We ran HSE06 hybrid DFT on Rb2K2OCl2 (I4/mmm) and found that its calculated direct band gap is 2.13 eV.
When monoclinic HfZr₇Mo₁₆O₆₄ (No. 12) is calculated with rev-vdW-DF2, the cell volume per atom is 15.9 Å³/atom.
We ran r2SCAN meta-GGA on tetragonal CdZnGe₂P₄ (No. 82) and found that its heat of formation is -0.22 eV per atom.
When cubic antimony(III) oxide is calculated with HSE06 hybrid DFT, the calculated E_gap is 4.34 eV. Experiment gives Sb2O3 (Fd-3m) a band gap of 4.2 eV (senarmontite).